First-principles data

LaCoC (P4_2/mmc), V_La^0, periodic cell with 24 atoms | r²SCAN (remark: doubtful) | D(E) averaged from about 0.4 eV below to about 0.4 eV above E_F 0.644 states/eV per atom
CsRbMgFeH6 (P3m1) | SG4 | static dielectric constant κ 8.7
half-Heusler MgPtSn, V_Pt^0, 24-atom cell, μ_i = μ_i(pure element) | LAK | energy of formation 2.57 eV
Ni4Au2Si7 (C2/m) | PBEsol | D(E) averaged from about 0.4 eV below to about 0.4 eV above E_F 0.200 states/eV per atom